orthorhombic AsHS₂ [#33]
functional: HSE06
computed E_g (direct): 3.55 eV
computed electronic band gap E_g with SOC included: 3.37 eV

triclinic C₂₀H₂₀CoN₆O₁₀ [#2]
functional: HSE06
computed E_g (direct): 2.48 eV

rhombohedral In₂CaAs₂O₇ [#155]
functional: r²SCAN
computed E_g (direct): 3.30 eV

monoclinic AuCu₂F₈ [#12]
functional: HSE06
computed E_g (direct): 0.69 eV
computed electronic band gap E_g with SOC included: 0.57 eV

rhombohedral SnZnAsP [#160]
functional: HSE06
computed E_g (direct): 0.59 eV
computed electronic band gap E_g with SOC included: 0.55 eV
computed smallest direct gap including spin–orbit coupling (SOC): 0.55 eV

triclinic C₁₄H₁₈Ag₂I₄N₂ [#2]
functional: HSE06
computed E_g (direct): 2.71 eV
computed electronic band gap E_g with SOC included: 2.30 eV
computed smallest direct gap including spin–orbit coupling (SOC): 2.51 eV

CsHg5Cl11 [C2/m]
functional: HSE06
computed E_g (direct): 4.18 eV
computed electronic band gap E_g with SOC included: 3.90 eV
computed smallest direct gap including spin–orbit coupling (SOC): 4.15 eV

orthorhombic ZnCsSbTe₃ [#63]
functional: HSE06
computed E_g (direct): 0.45 eV
computed electronic band gap E_g with SOC included: 0.11 eV
computed smallest direct gap including spin–orbit coupling (SOC): 0.40 eV

LiScPdSn [F-43m]
functional: HSE06
computed E_g (direct): 1.17 eV
computed electronic band gap E_g with SOC included: 0.60 eV
computed smallest direct gap including spin–orbit coupling (SOC): 1.13 eV

orthorhombic NiTm₂BaO₅ [#71]
functional: HSE06
remark: 4f levels left out
computed E_g (direct): 4.15 eV

CaAuScTe3 [Cmcm]
functional: HSE06
computed E_g (direct): 0.98 eV
computed electronic band gap E_g with SOC included: 0.66 eV
computed smallest direct gap including spin–orbit coupling (SOC): 0.77 eV

rhombohedral WMnF₆ [#148]
functional: HSE06
computed E_g (direct): 2.16 eV

trigonal ZrK₂As₂O₆ [#164]
functional: HSE06
computed E_g (direct): 5.05 eV
computed electronic band gap E_g with SOC included: 4.71 eV

CsSi [P-43n]
functional: HSE06
computed E_g (direct): 2.13 eV
computed electronic band gap E_g with SOC included: 2.13 eV

orthorhombic RbCl₃ [#62]
functional: HSE06
computed E_g (direct): 4.04 eV
computed electronic band gap E_g with SOC included: 3.95 eV

KAgIBr6 [P1]
functional: HSE06
computed E_g (direct): 1.06 eV
computed electronic band gap E_g with SOC included: 1.00 eV

monoclinic U₂ScRb₃Se₆ [#12]
functional: HSE06
computed E_g (direct): 0.90 eV

monoclinic CuMnP₂O₈ [#11]
functional: HSE06
computed E_g (direct): 0.51 eV

monoclinic PaCeCa₂P₄ [#10]
functional: HSE06
computed E_g (direct): 0.85 eV

monoclinic Ca₆AsP₂Cl₃ [#12]
functional: HSE06
computed E_g (direct): 2.41 eV
computed electronic band gap E_g with SOC included: 2.12 eV

orthorhombic CoGe [#62]
functional: HSE06
computed E_g (direct): 1.23 eV

monoclinic PaBa₂K₃O₆ [#12]
functional: r²SCAN
computed E_g (direct): 3.79 eV
computed electronic band gap E_g with SOC included: 3.55 eV

Fe2CrO5 [C2/c]
functional: r2SCAN+U
computed E_g (direct): 0.72 eV

cubic TiSrCs₂Cl₆ [#225]
functional: HSE06
computed E_g (direct): 2.76 eV